Simulation summary

Within BLYP, BaCdCu4O6 (space group C2/m) (remark: doubtful: the cell and its end members may not have kept one structure) is found to have an alloy formation enthalpy from the Cmmm parent compounds BaCu<sub>2</sub>O<sub>3</sub> and CdCu<sub>2</sub>O<sub>3</sub> of 32.94 meV per atom.